First-principles data

When O_i–O_i in β-Ga2O3 (space group C2/m) (lowest-energy configuration for each charge state) is calculated with DFT (r2SCAN) (remark: not checked against measurements), the V_rel (q = 0) is 17.2 Å^3, the rate of change of formation energy with (001) in-plane biaxial tensile strain at charge 0 is -30 meV/% and the ∂E_form/∂ε for [100] uniaxial loading with free lateral relaxation, tensile strain positive, charge 0 is 62 meV/%.
We ran DFT (PBEsol) on lutetium-doped wurtzite Al0.83Sc0.17N (8.33% of cation sites) (no applied stress, one SQS realization with cell contents Al36Sc8Lu4N48, uniformly poled (one domain)) (remark: not checked against measurements) and found that its piezoelectric coefficient e33 is 2.28 C/m², its piezoelectric coefficient e31 is -0.75 C/m², its piezoelectric coefficient e15 is -0.29 C/m² and its e31,f piezoelectric coefficient of a substrate-clamped film is -2.02 C/m².
When a bilayer of WSSe (S-W-Se from the bottom) on WSe2 with its upper layer shifted 5/12 of the cell's long diagonal from AbA AbA stacking (sites lettered from the bottom, anions in capitals, strained to a common lattice, AbA BcB is at 1/3) is calculated with r2SCAN+rVV10 (remark: not checked against measurements), the stacking energy relative to AbA BcB is 9.57 meV per unit cell, the perpendicular distance between facing atomic planes of neighbouring layers is 3.230 angstrom and the electrostatic potential offset between vacuum plateaus (top minus bottom) is 607.7 mV.
We ran r2SCAN-D4//ωB97X-D3(BJ) on an intermediate of the gas-phase ligand exchange RuCp2 + Al(CH3)3 → Ru(CH3)Cp + Al(CH3)2Cp (spin multiplicity 1, containing both the breaking and the forming bonds) (remark: not checked against measurements) and found that its enthalpy change from the free reactants at 298 K is 112.6 kJ/mol.
When the Σ5 (001) twist grain boundary in CsCl-type RhAl is calculated with DFT (PBEsol) (remark: not checked against measurements), the work of separation per unit area is 3.55 J m⁻².
We ran rev-vdW-DF2 on adsorbed cyclo-CH(CH2CH3)CH2CH2CH2CH2 on the (0001) surface of ruthenium (remark: this method missed its lab check) and found that its ΔE_ads (negative for stable adsorption) is -0.85 eV and its formation energy ΔE_f with respect to gaseous CH4 and H2 is 3.78 eV.
When CH2CC adsorbed at the (011) face of IrSi with Si termination (axis convention b < a < c) is calculated with RPBE//rev-vdW-DF2 (remark: the same calculation in rev-vdW-DF2 missed its lab check), the formation energy ΔE_f with respect to gaseous CH4 and H2 is 5.17 eV.
We ran scalar-relativistic ωB97M-V on an isolated system of one neutral aluminum atom and one neutral selenium atom (for the lowest-energy unrestricted determinant found) (remark: unlike r2SCAN's) and found that its net number of unpaired spins at a separation of 0.3 Å is 1 and its net number of unpaired spins at a separation of 0.35 Å is 1.
When the surface reaction MoOCl4_ads → MoOCl3_ads + Cl_ads on Mo(321) with 10.8 × 10¹⁴ cm⁻² of preadsorbed H (A = 1.11 nm²) is calculated with rev-vdW-DF2 (remark: this method missed its lab check on clean surfaces' barriers; it may split as it lands), the activation energy from the adsorbed reactant is 0.00 eV.
When the reaction O-H* + HfCl4 → O-HfCl3* + HCl at a full inhibitor layer of butylphosphonic acid (bound by BuPO3H2 + OH* → PC4H10O3* + H2O; 3.4 per nm²) on amorphous SiO2 with 4.1×10¹⁴ OH/cm² (supercell area of 1.45 nm²) is calculated with ωB97M-V//r2SCAN+rVV10 (remark: not checked against measurements; an unconfirmed saddle; one patch of a glass that a learned potential made; the slab has a lower form), the TS energy relative to separated reactants is 0.23 eV, the activation energy from the adsorbed state is 2.47 eV and the transition-state destabilization by the inhibitor (positive if raised), inhibited minus uninhibited surface at their respective best sites is 0.95 eV.
When a free-standing (010) film of 4 cation layers cut from non-polar orthorhombic (Pbcn) ZrO2 (indexed on a 5.0 × 5.6 × 5.2 Å cell, bare) is calculated with r2SCAN+rVV10 (remark: not checked against measurements; the Pbcn crystal isn't quite a minimum; it may have no barrier to the lower form; only metastable; the k-mesh can miss a band edge), the mean IE of the two faces is 4.57 eV, the depth of the conduction band minimum below the vacuum level, averaged over both faces is 1.33 eV and the calculated energy gap (counting any surface states) is 3.25 eV.
When Cu3Au-type Ni3Sn (at the r2SCAN equilibrium geometry) is calculated with DFT (r2SCAN), the resistivity–mean free path product, constant-λ approximation is 30.4 ×10⁻¹⁶ Ω m².
We ran ωB97X-D3(BJ) on a reaction intermediate of Co(CH2CHCH2)(CO)2 + H2 → CoH2(CH2CHCH2)(CO)2 (oxidative addition, gas phase) (spin multiplicity 1, containing both the breaking and the forming bonds) and found that its H–H distance (breaking bond) is 0.87 angstrom, its Mayer index for the H–H bond that undergoes scission is 0.62 and its d(Co–H) for the bond formed by the reaction is 1.61 angstrom.
When zb-GaN:Mg,Zr with Mg on 12.5% and Zr on 12.5% of cation sites (σ = 0, single SQS configuration, Ga36Mg6Zr6N48) is calculated with DFT (PBEsol) (remark: not checked against measurements), the lattice parameter a is 4.583 angstrom.
We ran transition-state theory on optB88-vdW//r2SCAN+rVV10 on bis(cyclopentadienyl)ruthenium adsorbed on a full inhibitor layer of acetic acid (bound by AcOH → C2H3O2* + ½ H2; 5.6 per nm²), less one molecule per cell, on pristine TiN(100) (1.78 nm² periodic slab, gas held at 10 Pa) (remark: not checked against measurements; with estimated vibrations) and found that its log₁₀ of the equilibrium fractional surface coverage of the undissociated molecule at 250 °C, reactions excluded is -1.4.
We ran PBE0-D3(BJ)//ωB97X-D3(BJ) on the gas-phase formation of Y(CH3)Cl2 and Al(CH3)2Cl from YCl3 and Al(CH3)3 via ligand exchange (remark: not checked against measurements) and found that its enthalpy change from reactants to products at 298 K is 63.7 kJ/mol.
We ran DFT (PBEsol) on the band of the antisymmetric N-H stretch of hydrogen-bonded NH2 bonded to two Si (one mode per cell) at the reacting site after the step N-MoCl4* + NH3 → N-MoCl3(NH2)* + HCl (earlier: MoCl5 binds at N-H and loses Cl as HCl; one surface proton had also moved) on NH2/NH-terminated β-Si3N4(0001) (6.0 NH2 nm⁻², 6.0 NH nm⁻²) (simulation cell of 1.5 nm²) (remark: the product may have lower forms) and found that its mean internuclear distance r of the bonds taking part in the stretch is 1.078 angstrom.
When an O atom (bonded to 3 Ga; 2.69 Å from the defect) at an O vacancy holding one H (charge +1; as H on metal; the missing O was bonded to 2 Ga and 2 Zn; nearest metals Ga at 1.9 Å, Zn at 2.0 Å, Zn at 2.3 Å, Ga at 2.4 Å and Ga at 3.2 Å) in non-crystalline Ga-Zn oxide of metal composition Ga:Zn = 5:1 is calculated with HSE06 on r2SCAN geometries (remark: such values missed their lab check; a learned potential made the glass), the ¹⁷O quadrupole coupling constant (C_Q) is 6.58 MHz.
We ran HSE06 on r2SCAN+rVV10 geometries on rock salt Ga0.75Sc0.25N with Gd on 2.08% of the cation sites (stress-free, one quasi-random Ga35Sc12GdN48 cell) (remark: not checked against measurements; 4f levels left out) and found that its valence band top measured from that of the wurtzite phase, using anion alignment is 0.60 eV and its E_CBM − E_CBM(wurtzite), aligned at the anions is -0.41 eV.
When gaseous CH3C(CH3)NCCH (10 Pa in N2 carrier gas at 100 Pa) is calculated with unimolecular rate theory on ωB97M(2)//PBE0-D3(BJ) (remark: the same calculation in ωB97M-V missed its lab check on main-group rates; faster routes may be missing), the log10 of an upper bound on the total one-step unimolecular decomposition rate in s⁻¹ at 100 °C is -35.1, the log10 of an upper bound on the total one-step unimolecular decomposition rate in s⁻¹ at 200 °C is -24.1, the log10 of an upper bound on the total one-step unimolecular decomposition rate in s⁻¹ at 300 °C is -16.8, the log10 of an upper bound on the total one-step unimolecular decomposition rate in s⁻¹ at 400 °C is -11.6 and the lower-limit temperature for total one-step unimolecular decomposition at 0.01 s⁻¹ is 710 °C.
When Cu_Zn–Si_Zn in ZnO (zinc oxide) (defect charge of +1) is calculated with DFT (r2SCAN), the q_Bader(O) for one atom 3.4 Å from the defect center (lower of 2 distinct values at this distance) is -1.49 e, the partial charge q from Bader analysis of one O atom 3.4 Å away from the defect center, the higher in signed value of 2 types there is -1.23 e, the Bader charge of one Zn atom 3.5 Å from the defect center is 1.28 e, the Bader charge of one Zn atom 3.6 Å from the defect center is 1.28 e, the Bader charge of one Zn atom 3.9 Å from the defect center is 1.27 e and the Bader charge of one Zn atom 4.0 Å from the defect center is 1.26 e.
We ran PBEsol ΔSCF on r2SCAN geometries on As on Al's site in wurtzite AlN (space group P63mc) (charge 0, atom: N with 3 Al at 1.90 to 1.93 Å and 1 As at 1.94 Å, 1.9 Å from the defect) (remark: such values missed their lab check) and found that its N 1s XPS chemical shift relative to the defect-free host is 0.47 eV.
When an Au_Hf center in monoclinic HfO2 (space group P2_1/c) (charge 0, spin 1/2, about C1 symmetry, nucleus: O with 1 Au at 1.98 Å and 2 Hf at 2.09 to 2.13 Å, 2.77 Å from the atom with the most spin) is calculated with hybrid DFT (HSE06) (remark: this charge is never the stable one), the Fermi contact hyperfine coupling a_iso of ¹⁷O is -5.64 MHz, the anisotropic ¹⁷O hyperfine coupling constant b (A∥ = a + 2b) is -3.35 MHz, the C_Q(¹⁷O) is -7.38 MHz, the η_EFG is 0.39, the Voronoi spin population of the atom is 0.017 electrons and the integrated s spin density inside the atomic PAW sphere is 0.001 electrons.
We ran DFT (r2SCAN) on single-layer SnSe with the SnS-type structure (at +2% biaxial strain, in a form with the cell's two metals shifted opposite ways, on the polar form's lattice) (remark: not checked against measurements) and found that its energy referenced to the polar state is 98.24 meV per 4-atom cell.